Compound; Symmetry; Functional; Absorption of a small sphere in water (400 to 700 nm) [μm²/μm³]; Absorption of a small sphere in water (700 to 1350 nm) [μm²/μm³]
ScIrPtAl; F-43m, cubic; r2SCAN meta-GGA; 21; 6.9